## wurtzite BeO [P63mc], P substituting for O, 1 in 36
HSE06 results
remark: doubtful: it includes the strain energy of another functional's geometry
ΔE$_{sub}$: 11.68 eV

## La2Ir4AlSn3 [P-4m2], neutral H interstitial, 30-atom cell, from the pure elements
PBEsol results
E$_f$: -0.39 eV

## ordered Mg$_{0.2}$Cd$_{0.8}$O [#82], (100) slab, thickness t = 3.9 Å
PBEsol results
conduction band minimum below the vacuum level: 5.00 eV

## CuF$_6$Pb [#148]
r2SCAN results
net magnetic moment μ: 0.12 μ_B/atom

## GaIrTiZn [#216], Sn atom occupying a Ga lattice site, substituted fraction x = 1/8
r2SCAN results
length of lattice vector a: 6.158 Å
average distance from the dopant site to its 8 nearest neighbors: 2.751 Å
lattice volume change on a per-atom basis: 1.725 %

## Au$_2$CaMg [#123], (110) slab, thickness t = 9.7 Å
HSE06 results
computed bandgap energy: 0.00 eV

## β-GaSe [P63/mmc], Al substituting for Se, 1 in 16
PBEsol+D3(BJ) results
computed occupied-unoccupied gap: 0.000 eV

## rhombohedral BaBiO$_3$, Na atom occupying a Ba lattice site, substituted fraction x = 1/6
HSE06 results
remark: doubtful: the cell isn't fully relaxed
ΔE$_{sub}$: 3.87 eV